Formula; Space group; System; measured; Theory; Result
Fe3Mn2Ge3; P63/mmc; -; -; r²SCAN; "calculated density 7.72 g/cm3; formation energy with respect to competing phases 67 meV atom⁻¹; atomization energy per atom 4.08 eV atom⁻¹; density of states at the Fermi energy 0.48 per eV per atom"
Mo9Al10FeO30; P1; -; -; r2SCAN+U; calculated density 4.66 g/cm3
Be2TiC2; P-3m1; -; -; r²SCAN; "calculated density 3.67 g/cm3; formation energy with respect to competing phases 16 meV atom⁻¹; atomization energy per atom 6.05 eV atom⁻¹; density of states at the Fermi energy 0.08 per eV per atom"
Sc4C3; I-43d; -; -; r²SCAN; "calculated density 3.84 g/cm3; formation energy with respect to competing phases -46 meV atom⁻¹; atomization energy per atom 6.21 eV atom⁻¹"
barium cerium oxide; Pnma; -; density = 6.355 g/cm³ (perovskite type, X-ray cell volume); r²SCAN; "calculated density 6.30 g/cm3; formation energy with respect to competing phases -39 meV atom⁻¹; atomization energy per atom 6.33 eV atom⁻¹"
Ba6ZnSnO2; Amm2; -; -; r²SCAN; "calculated density 5.18 g/cm3; formation energy with respect to competing phases 155 meV atom⁻¹; atomization energy per atom 3.52 eV atom⁻¹; density of states at the Fermi energy 0.23 per eV per atom"
Rh3CsO6; Cm; -; -; r²SCAN; "calculated density 5.25 g/cm3; formation energy with respect to competing phases 32 meV atom⁻¹; atomization energy per atom 4.50 eV atom⁻¹; density of states at the Fermi energy 0.66 per eV per atom"
ThGe; Fm-3m; -; density = 9.17 g/cm³ (theoretical); r2SCANh; "calculated density 8.97 g/cm3; formation energy with respect to competing phases -164 meV atom⁻¹"
ZnLa2SrO5; I4/mcm; spin-paired calculation; -; r²SCAN; "calculated density 6.36 g/cm3; atomization energy per atom 5.85 eV atom⁻¹"
Hf2Se3; P63/mmc; -; -; r2SCAN+rVV10; "calculated density 8.41 g/cm3; formation energy with respect to competing phases 104 meV atom⁻¹; atomization energy per atom 5.67 eV atom⁻¹; density of states at the Fermi energy 0.19 per eV per atom"
InVTiC; P63mc; -; -; r²SCAN; "calculated density 6.63 g/cm3; formation energy with respect to competing phases 4 meV atom⁻¹; atomization energy per atom 5.45 eV atom⁻¹; density of states at the Fermi energy 0.49 per eV per atom"
wurtzite boron monophosphide; -; -; BP (F-43m): density = 2.971 g/cm³, cohesive energy = 984 kJ/mol (heats of formation); r²SCAN; "calculated density 2.98 g/cm3; formation energy with respect to competing phases 14 meV atom⁻¹; atomization energy per atom 5.25 eV atom⁻¹"